DFT results

CaCu₆O₈ (Fm3̄m), nitrogen on the oxygen site, 1-in-32 replacement by WC => DOS within ~0.4 eV of EF 0.486 states/eV per atom
Zr₃TaN₄ (R3̄m), neutral nitrogen vacancy (next to 6 Zr), 32-atom supercell by PBEsol => DOS within ~0.4 eV of EF 0.354 states/eV per atom
Sc₃NiZn₂ (P2/m) by r2SCAN => DOS within ~0.4 eV of EF 0.666 states/eV per atom, Voigt–Reuss–Hill shear modulus 46.31 GPa, VRH-averaged elastic modulus E 118.9 GPa, VRH Poisson's ratio 0.283, polycrystalline longitudinal elastic wave velocity vl 5.457 km s⁻¹, transverse elastic wave velocity in the polycrystal 3.000 km s⁻¹
V₃WAl₂C₂ (P3m1), neutral vanadium antisite on the aluminum site (next to 6 Al, 3 V and 3 W), 32-atom supercell by r2SCAN => DOS within ~0.4 eV of EF 0.557 states/eV per atom
MgSc₁₄Hf (P4/mmm), neutral native scandium interstitial, 32-atom supercell by r2SCAN+SOC => DOS within ~0.4 eV of EF 1.418 states/eV per atom
TaMoS₄ (Amm2) by rev-vdW-DF2 => DOS within ~0.4 eV of EF 0.352 states/eV per atom
CeNiB₄ (I4/mmm), neutral nickel antisite on the boron site (3-fold site), 24-atom supercell by PBEsol => DOS within ~0.4 eV of EF 0.891 states/eV per atom
L12 TiAl₃, iridium on the titanium site, 25% Ir-doped by r2SCAN => DOS within ~0.4 eV of EF 0.410 states/eV per atom
Mn₂CoGa (F4̄3m) by MS1 (remark: doubtful: the run may have ended in a false, metastable or unconverged electronic or spin state) => DOS within ~0.4 eV of EF 0.450 states/eV per atom, spin polarization P close to the Fermi level 14.69 %, largest single-site spin moment (m_max) 3.585 μB
Ti₆CrMnIr₄ (Amm2) by PBEsol => DOS within ~0.4 eV of EF 0.541 states/eV per atom, mixing enthalpy with respect to Cmmm Ti₆CrMn₅ and Cmmm Ti₆CrIr₅ -82.02 meV/atom
D019 MoIr₃, zirconium on the iridium site, 16.7% Zr-doped by LDA => DOS within ~0.4 eV of EF 0.765 states/eV per atom
Ti₄ZnN₂ (Cmcm) by PBEsol => DOS within ~0.4 eV of EF 0.462 states/eV per atom